DFT (r2SCAN) run on low-density a-InGaZnO4 (ρ = 5.53 g/cm³), O atom (bonded to 1 In and 2 Ga; 2.86 Å from the defect) at an O vacancy holding one H (charge -1; as H on metal; the missing O was bonded to 3 In and 1 Ga; nearest metals Zn at 1.4 Å, In at 1.8 Å, In at 2.3 Å, Ga at 3.0 Å and Ga at 3.5 Å) (remark: not checked against measurements; a learned potential made the glass; metals trap two of the electrons, and in HSE06 such forms are almost never as stable as charge +1; includes a lasting rearrangement of the glass; without the cell's charged background, about 0.2 eV higher per unit of positive charge; with the core hole its sign may differ) finished: O 1s binding energy shift in the initial-state approximation, relative to the O mean in the pristine film = 0.87 eV, O 1s binding energy shift in the initial-state approximation, relative to the same atom without the defect = 0.28 eV